HSE run on baddeleyite-type HfO2, sulfur–lanthanum complex (S_O–La_Hf), charge 0, spin 1/2, on the O site with 3 Hf at a mean 2.08 Å, about C1 symmetry, nucleus: O with 3 Hf at 2.10 to 2.15 Å, 2.55 Å from the atom with the most spin (remark: this charge is never the stable one; the sign means little, as η is near 1) finished: ¹⁷O C_Q = 1.51 MHz, EFG asymmetry parameter η = 0.96